Simulation summary

Compound	Functional	Remark	Reaction energy (each species adsorbed separately) [eV]
decomposition of surface-bound RuH(PF<sub>3</sub>)<sub>3</sub> to surface-bound Ru(PF<sub>3</sub>)<sub>3</sub> and hydrogen adatom on Ru(0001)	rev-vdW-DF2	this method puts whole depositions too far uphill	-0.15
reaction MoH2Cp2* + O* → MoH2(cyclo[CCHCHCHCH])(Cp)* + OH* on Mo(321)	RPBE//rev-vdW-DF2	this method puts whole depositions too far uphill	-0.22